Formula; Symmetry; System; Theory; Remark; Distance between the Ta-O neighbours that the load stretches most (at 26% compressive strain) [Å]; Distance between the Ta-O neighbours that the load stretches most (at 28% compressive strain) [Å]; Distance between the Ta-O neighbours that the load stretches most (at 28.5% compressive strain) [Å]; Distance between the Ta-O neighbours that the load stretches most (at 29% compressive strain) [Å]; Distance between the Ta-O neighbours that the load stretches most (at 29.5% compressive strain) [Å]; Distance between the Ta-O neighbours that the load stretches most (at 30% compressive strain) [Å]
rhombohedral LiTaO₃; R3c, #161; LiNbO₃ prototype, [0001] compression, all other stresses zero; DFT-r2SCAN; past the first instability in r2SCAN; 2.051; 2.070; 2.084; 2.091; 2.102; 2.105